Simulation summary

formula	symmetry	case	method	remark	result
barium metatantalate	No. 162	+1.6% biaxial strain in the (0001) plane, other dimensions held	r2SCAN meta-GGA	-	strain energy E_s 7.914 meV atom⁻¹; average in-plane stress (σ_xx + σ_yy)/2 (tensile > 0) 5.275 GPa
titanium nitride bromide	No. 166	-3% uniaxial strain along [11-20], other dimensions held	r²SCAN+D3(BJ)	-	strain energy E_s 8.523 meV atom⁻¹; stress along the uniaxial loading direction (positive for tension) -5.898 GPa
Ti₂CuAl₃	No. 166	+2.25% biaxial strain in the (11-20) plane	MACE-MPA-0 (machine-learned potential)	-	strain energy E_s 11.64 meV atom⁻¹; average in-plane stress (σ_xx + σ_yy)/2 (tensile > 0) 5.152 GPa
SnGe3Si6	I-4m2	-1% uniaxial strain along [110]	DFT-LDA	-	strain energy E_s 0.746 meV atom⁻¹; stress along the uniaxial loading direction (positive for tension) -1.110 GPa
ordered Sn₀.₅Ge₀.₅	No. 164	+0.8% biaxial strain in the (0001) plane	GFN1-xTB (tight binding)	-	strain energy E_s 0.988 meV atom⁻¹; average in-plane stress (σ_xx + σ_yy)/2 (tensile > 0) 0.665 GPa
B4N2PAs	R3m	-0.5% uniaxial strain along [0001]	PET-MAD-S 1.6 (machine-learned potential)	-	strain energy E_s 0.401 meV atom⁻¹; stress along the uniaxial loading direction (positive for tension) -2.854 GPa
Ca4PbTe5	I4/mmm	+1.8% shear strain between [100] and [001]	DFT (PBEsol)	-	strain energy E_s 0.519 meV atom⁻¹; shear stress 0.291 GPa
Cd₃Hg₃Se₂Te₄	No. 8	+2.4% uniaxial strain along [010]	r2SCAN meta-GGA	-	strain energy E_s 2.257 meV atom⁻¹; stress along the uniaxial loading direction (positive for tension) 0.902 GPa
CaCdCu₄O₆	No. 25	+3% biaxial strain in the (100) plane, other dimensions held	DFT (PBEsol)	doubtful: two programs disagree under PBEsol	strain energy E_s 9.504 meV atom⁻¹
CdSbP	No. 5	+1.5% uniaxial strain along [100]	MACE-MPA-0 (machine-learned potential)	-	strain energy E_s 0.572 meV atom⁻¹; stress along the uniaxial loading direction (positive for tension) 0.435 GPa
zinc-blende CdTe	F-43m	+1.5% uniaxial strain along [110]	PET-OMat-S (machine-learned potential)	-	strain energy E_s 0.914 meV atom⁻¹; stress along the uniaxial loading direction (positive for tension) 0.542 GPa
CsAuCdSe₂	No. 67	+0.75% biaxial strain in the (001) plane	DFT (PBEsol)	-	strain energy E_s 0.246 meV atom⁻¹; average in-plane stress (σ_xx + σ_yy)/2 (tensile > 0) 0.173 GPa
Bi3S3O2	I4/mmm	+0.8% biaxial strain in the (001) plane	rVV10	-	strain energy E_s 1.477 meV atom⁻¹; average in-plane stress (σ_xx + σ_yy)/2 (tensile > 0) 1.358 GPa
tetragonal barium plumbate	-	-1% biaxial strain in the (100) plane	r2SCAN meta-GGA	-	strain energy E_s 2.151 meV atom⁻¹; average in-plane stress (σ_xx + σ_yy)/2 (tensile > 0) -2.242 GPa
YAgSe₂	No. 12	+1% biaxial strain in the (010) plane	DFT-LDA	-	strain energy E_s 1.336 meV atom⁻¹; average in-plane stress (σ_xx + σ_yy)/2 (tensile > 0) 0.825 GPa
B₅Bi₂As₂Sb	No. 160	+2% biaxial strain in the (0001) plane	r²SCAN+SOC	-	strain energy E_s 10.66 meV atom⁻¹; average in-plane stress (σ_xx + σ_yy)/2 (tensile > 0) 4.719 GPa
damiaoite (PtIn₂)	-	-2.4% biaxial strain in the (111) plane	PET-OMAD-S (machine-learned potential)	-	strain energy E_s 9.422 meV atom⁻¹; average in-plane stress (σ_xx + σ_yy)/2 (tensile > 0) -2.836 GPa
Cs₃K₂AuSb₂	No. 166	+2.4% biaxial strain in the (0001) plane	PET-OMAD-S (machine-learned potential)	-	strain energy E_s 5.293 meV atom⁻¹; average in-plane stress (σ_xx + σ_yy)/2 (tensile > 0) 0.852 GPa
LiCdPTe₄	No. 82	-0.8% uniaxial strain along [110]	PET-OMat-S (machine-learned potential)	-	strain energy E_s 0.069 meV atom⁻¹; stress along the uniaxial loading direction (positive for tension) -0.090 GPa
hexagonal lanthanum(III) oxide	No. 164	-1.5% uniaxial strain along [11-20]	DFT (PBEsol)	-	strain energy E_s 1.049 meV atom⁻¹; stress along the uniaxial loading direction (positive for tension) -1.434 GPa
Bi₂Sb₂SSeTe₄	No. 8	+2% uniaxial strain along [001]	r²SCAN+D3(BJ)	-	strain energy E_s 2.119 meV atom⁻¹; stress along the uniaxial loading direction (positive for tension) 1.097 GPa
InGa₆P₇	No. 160	+2% biaxial strain in the (0001) plane, other dimensions held	GFN1-xTB (tight binding)	-	strain energy E_s 9.122 meV atom⁻¹; average in-plane stress (σ_xx + σ_yy)/2 (tensile > 0) 3.050 GPa
Ba₂YZrO₆	No. 12	-1.2% biaxial strain in the (001) plane	MACE-MPA-0 (machine-learned potential)	-	strain energy E_s 2.337 meV atom⁻¹; average in-plane stress (σ_xx + σ_yy)/2 (tensile > 0) -1.918 GPa
CuHg₂GaTe₃S	No. 8	+3.6% biaxial strain in the (001) plane, other dimensions held	r2SCAN meta-GGA	-	strain energy E_s 22.03 meV atom⁻¹; average in-plane stress (σ_xx + σ_yy)/2 (tensile > 0) 3.097 GPa